Calculated properties

the gas-phase ligand exchange WH2Cp2 + Al(C2H5)3 → WH(C2H5)Cp2 + AlH(C2H5)2 was studied in transition-state theory with Eckart tunneling on PW6B95-D3(BJ)//ωB97X-D3(BJ) (remark: not checked against measurements), where its log₁₀[k∞(100 °C)/(cm³ molec⁻¹ s⁻¹)] equals -34.9, its log₁₀[k∞(200 °C)/(cm³ molec⁻¹ s⁻¹)] equals -30.9, its log₁₀[k∞(300 °C)/(cm³ molec⁻¹ s⁻¹)] equals -28.3 and its log₁₀[k∞(400 °C)/(cm³ molec⁻¹ s⁻¹)] equals -26.4. the gas-phase oxidative addition of H2O to Ir(CH2CHCH2)(CO)2 to form IrH(CH2CHCH2)(OH)(CO)2 was studied in transition-state theory with Eckart tunneling on ωB97M-V//ωB97X-D3(BJ) (remark: this method missed its lab check on rates; may be far slower at low pressure), where its log₁₀[k∞(100 °C)/(cm³ molec⁻¹ s⁻¹)] equals -33.7, its log₁₀[k∞(200 °C)/(cm³ molec⁻¹ s⁻¹)] equals -29.5, its log₁₀[k∞(300 °C)/(cm³ molec⁻¹ s⁻¹)] equals -26.7 and its log₁₀[k∞(400 °C)/(cm³ molec⁻¹ s⁻¹)] equals -24.7. the gas-phase ligand exchange BCl2CH2CH3 + Zn(C2H5)2 → BCl(CH2CH3)2 + Zn(C2H5)Cl was studied in transition-state theory with Eckart tunneling on r²SCAN-D4//ωB97X-D3(BJ) (remark: not checked against measurements), where its log₁₀[k∞(100 °C)/(cm³ molec⁻¹ s⁻¹)] equals -16.9, its log₁₀[k∞(200 °C)/(cm³ molec⁻¹ s⁻¹)] equals -16.7, its log₁₀[k∞(300 °C)/(cm³ molec⁻¹ s⁻¹)] equals -16.5 and its log₁₀[k∞(400 °C)/(cm³ molec⁻¹ s⁻¹)] equals -16.4. the gas-phase reaction Ru(cyclo[CHCHCHCHN])(EtCp) + C6H5OH → Ru(OC6H5)(cyclo[CHCHCHCHN]) + EtCpH (second reactant: a molecular model of a phenolic hydroxyl; surface modeled: an oxidised carbon mask, or a resist; EtCpH: 1-ethylcyclopentadiene) was studied in transition-state theory with Eckart tunneling on ωB97M-V//ωB97X-D3(BJ) (remark: not checked against measurements; part of the path wasn't followed, so the barrier may be higher), where its log₁₀[k∞(100 °C)/(cm³ molec⁻¹ s⁻¹)] equals -42.2, its log₁₀[k∞(200 °C)/(cm³ molec⁻¹ s⁻¹)] equals -36.6, its log₁₀[k∞(300 °C)/(cm³ molec⁻¹ s⁻¹)] equals -33.0 and its log₁₀[k∞(400 °C)/(cm³ molec⁻¹ s⁻¹)] equals -30.4. Within transition-state theory with Eckart tunneling on ωB97M-V//ωB97X-D3(BJ), the gas-phase oxidative addition of SiH2Cl2 to Pt(CH3)2(CO) to form Pt(SiH2Cl)(CH3)2Cl(CO) (remark: this method missed its lab check on rates; overstated, as the saddle lies below the reactants; may be far slower at low pressure) is found to have a log₁₀[k∞(100 °C)/(cm³ molec⁻¹ s⁻¹)] of -13.5, a log₁₀[k∞(200 °C)/(cm³ molec⁻¹ s⁻¹)] of -14.0, a log₁₀[k∞(300 °C)/(cm³ molec⁻¹ s⁻¹)] of -14.2 and a log₁₀[k∞(400 °C)/(cm³ molec⁻¹ s⁻¹)] of -14.4. the gas-phase formation of Ta(CH3O)4Cl and HCl from Ta(CH3O)3Cl2 and CH3OH by protonolysis was studied in transition-state theory with Eckart tunneling on r²SCAN-D4//ωB97X-D3(BJ) (remark: the same calculation in ωB97M-V missed its lab check on rates; overstated, as the saddle lies below the reactants), where its log₁₀[k∞(100 °C)/(cm³ molec⁻¹ s⁻¹)] equals -12.8, its log₁₀[k∞(200 °C)/(cm³ molec⁻¹ s⁻¹)] equals -13.2, its log₁₀[k∞(300 °C)/(cm³ molec⁻¹ s⁻¹)] equals -13.4 and its log₁₀[k∞(400 °C)/(cm³ molec⁻¹ s⁻¹)] equals -13.5. the gas-phase ligand exchange Ta((CH3)3CN)(N(CH3)2)3 + SiH2Cl2 → Ta((CH3)3CN)(N(CH3)2)2Cl + SiH2ClN(CH3)2 was studied in transition-state theory with Eckart tunneling on r²SCAN-D4//ωB97X-D3(BJ) (remark: not checked against measurements; overstated, as the saddle lies below the reactants), where its log₁₀[k∞(100 °C)/(cm³ molec⁻¹ s⁻¹)] equals -16.9, its log₁₀[k∞(200 °C)/(cm³ molec⁻¹ s⁻¹)] equals -16.8, its log₁₀[k∞(300 °C)/(cm³ molec⁻¹ s⁻¹)] equals -16.8 and its log₁₀[k∞(400 °C)/(cm³ molec⁻¹ s⁻¹)] equals -16.7. Within transition-state theory with Eckart tunneling on r²SCAN-D4//ωB97X-D3(BJ), the gas-phase protolysis Ru(acac)3 + HCl → Ru(acac)2Cl + Hacac (Hacac: acetylacetone (enol), acac: acetylacetonate) (remark: the same calculation in ωB97M-V missed its lab check on rates) is found to have a log₁₀[k∞(100 °C)/(cm³ molec⁻¹ s⁻¹)] of -24.0, a log₁₀[k∞(200 °C)/(cm³ molec⁻¹ s⁻¹)] of -21.9, a log₁₀[k∞(300 °C)/(cm³ molec⁻¹ s⁻¹)] of -20.4 and a log₁₀[k∞(400 °C)/(cm³ molec⁻¹ s⁻¹)] of -19.4. Within transition-state theory with Eckart tunneling on r²SCAN-D4//ωB97X-D3(BJ), the gas-phase silylation Cu(dmap)2 + SiHCl3 → Cu(SiCl3)(dmap) + Hdmap (Hdmap: 1-dimethylamino-2-propanol, dmap: 1-dimethylamino-2-propoxide) (remark: not checked against measurements) is found to have a log₁₀[k∞(100 °C)/(cm³ molec⁻¹ s⁻¹)] of -20.5, a log₁₀[k∞(200 °C)/(cm³ molec⁻¹ s⁻¹)] of -19.5, a log₁₀[k∞(300 °C)/(cm³ molec⁻¹ s⁻¹)] of -18.9 and a log₁₀[k∞(400 °C)/(cm³ molec⁻¹ s⁻¹)] of -18.5. the gas-phase reaction between SiH(CH3)3 and SiF2 yielding the insertion product CH3Si(CH3)2SiHF2 was studied in transition-state theory with Eckart tunneling on PBE0-D3(BJ)//ωB97X-D3(BJ) (remark: the same calculation in ωB97M-V missed its lab check on rates; may be far slower at low pressure), where its log₁₀[k∞(100 °C)/(cm³ molec⁻¹ s⁻¹)] equals -24.3, its log₁₀[k∞(200 °C)/(cm³ molec⁻¹ s⁻¹)] equals -22.2, its log₁₀[k∞(300 °C)/(cm³ molec⁻¹ s⁻¹)] equals -20.7 and its log₁₀[k∞(400 °C)/(cm³ molec⁻¹ s⁻¹)] equals -19.7. Within transition-state theory with Eckart tunneling on r²SCAN-D4//ωB97X-D3(BJ), the gas-phase ligand-exchange reaction RuH3(O)F + SiH4 → RuH4(O) + SiH3F (remark: not checked against measurements; a species has a lower, rearranged form) is found to have a log₁₀[k∞(100 °C)/(cm³ molec⁻¹ s⁻¹)] of -15.2, a log₁₀[k∞(200 °C)/(cm³ molec⁻¹ s⁻¹)] of -14.8, a log₁₀[k∞(300 °C)/(cm³ molec⁻¹ s⁻¹)] of -14.5 and a log₁₀[k∞(400 °C)/(cm³ molec⁻¹ s⁻¹)] of -14.2. Within transition-state theory with Eckart tunneling on CCSD(T)//ωB97X-D3(BJ), the gas-phase formation of InI3 and CH4 from In(CH3)I2 and HI by protonolysis (remark: the same calculation in ωB97M-V missed its lab check on rates; its basis overbinds saddles with such heavy atoms, so the barrier is probably too low) is found to have a log₁₀[k∞(100 °C)/(cm³ molec⁻¹ s⁻¹)] of -20.1, a log₁₀[k∞(200 °C)/(cm³ molec⁻¹ s⁻¹)] of -18.8, a log₁₀[k∞(300 °C)/(cm³ molec⁻¹ s⁻¹)] of -17.9 and a log₁₀[k∞(400 °C)/(cm³ molec⁻¹ s⁻¹)] of -17.3.